First-principles data

the reaction Ru(CO)4* → Ru(CO)3* + CO* on Ru(0001) precovered with 5.9 O per nm², 1.02 nm² cell | r2SCAN+rVV10//rev-vdW-DF2 (remark: the same calculation in rev-vdW-DF2 missed its lab check on clean surfaces' barriers; the layer rearranges into a higher form than its reference, and a lower one may exist; the clean surface's value is doubtful) | transition-state destabilization relative to the clean surface, both energies referenced to the gas (positive = less stable): 1.15 eV
bare Co(0001), surface Co atom (bonded to 9 Co, and to N and 2 Si of the adsorbate; level with the adsorbate-free surface's top heavy atom) beside intact adsorbed trisilylamine, coverage 1.19 per nm² | RPBE ΔSCF on r2SCAN+rVV10 geometries (remark: its lab check passed, but had no case like this; at best metastable, as a reacted form is lower; about the mean of a spin-split line) | ΔE_B(Co 2p3/2) relative to the substrate line: -0.08 eV